intermetallic CrFe₂Ni₅ (I4/mmm, No. 139)
functional: SevenNet-0 (machine-learned potential)
elastic constant C44: 88.86 GPa
Poisson's ratio (Voigt–Reuss–Hill average): 0.334
longitudinal sound velocity vl (polycrystalline): 5.241 km s⁻¹
isotropic aggregate VS: 2.615 km s⁻¹
elastic Debye temperature θD: 391.4 K

infinite-layer LaNiO₂
functional: HSE
remark: doubtful
elastic constant C44: 38.33 GPa
max. atomic spin moment ms: 1.023 μB
Poisson's ratio (Voigt–Reuss–Hill average): 0.308
longitudinal sound velocity vl (polycrystalline): 5.801 km s⁻¹
isotropic aggregate VS: 3.058 km s⁻¹
elastic Debye temperature θD: 431.2 K

intermetallic YSn₂ (P6/mmm, No. 191)
functional: SevenNet-0 (machine-learned potential)
remark: doubtful: it relaxed to a cell whose proportions differ from the given one's by over 8%
elastic constant C44: 12.82 GPa
Poisson's ratio (Voigt–Reuss–Hill average): 0.398

tin mercury sulfide SnHgS₂ (P3̄m1, No. 164)
functional: PET-OMat-S (machine-learned potential)
remark: doubtful: it relaxed to a cell whose proportions differ from the given one's by over 8%
elastic constant C44: 1.20 GPa
Poisson's ratio (Voigt–Reuss–Hill average): 0.255

intermetallic PtPd₃Ga₄ (R3, No. 146)
functional: SevenNet-l3i5 (machine-learned potential)
elastic constant C44: 22.96 GPa
Poisson's ratio (Voigt–Reuss–Hill average): 0.410
longitudinal sound velocity vl (polycrystalline): 3.849 km s⁻¹
isotropic aggregate VS: 1.505 km s⁻¹
elastic Debye temperature θD: 204.8 K

VReFe4 (F-43m)
functional: r²SCAN
elastic constant C44: 108.3 GPa
max. atomic spin moment ms: 2.656 μB
Poisson's ratio (Voigt–Reuss–Hill average): 0.257
longitudinal sound velocity vl (polycrystalline): 5.566 km s⁻¹
isotropic aggregate VS: 3.183 km s⁻¹
elastic Debye temperature θD: 454.1 K

Hf2SSe3 (P3m1)
functional: PET-OMat-S+D3(BJ) (machine-learned potential)
elastic constant C44: 15.83 GPa
Poisson's ratio (Voigt–Reuss–Hill average): 0.215

Sc₂IrRuCo₄C₂ (I4/mmm, No. 139)
functional: PET-OMat-S (machine-learned potential)
elastic constant C44: 87.48 GPa
Poisson's ratio (Voigt–Reuss–Hill average): 0.293
longitudinal sound velocity vl (polycrystalline): 6.223 km s⁻¹
isotropic aggregate VS: 3.368 km s⁻¹
elastic Debye temperature θD: 488.3 K